Simulation summary

| Compound | Space group | Theory | Magnetization M [Bohr magnetons per atom] |
|---|---|---|---|
| Ti6C | P-3m1, No. 164 | DFT-r2SCAN | 0.00 |